Computed values

Ga6AlP6Sb [R3m] by PET-MAD-S 1.6 (machine-learned potential) → E$_{form}$ -0.47 eV per atom
Ta$_{4}$Al$_{2}$CN [P$\bar{3}$1m] by r2SCAN → E$_{form}$ -0.67 eV per atom
Pb$_{2}$Hg$_{2}$SSe$_{3}$ [Cm] by MACE-MPA-0 (machine-learned potential) (remark: doubtful: it relaxed to a cell whose proportions differ from the given one's by over 8%) → E$_{form}$ -0.32 eV per atom
FeMn [R$\bar{3}$m] by MACE-MPA-0 (machine-learned potential) (remark: not the ground state) → E$_{form}$ 0.05 eV per atom